First-principles data

r2SCAN+D3(BJ) run on monoclinic ordered W₀.₇₅Mo₀.₂₅SeTe (Cm), +2% uniaxial deformation along [100] (remark: doubtful) finished: hole mass (harmonic mean over directions) = 1.249 m_e
PBEsol run on K2NiF4-type Sr₂SnO₄ (I4/mmm) finished: hole mass (harmonic mean over directions) = 1.311 m_e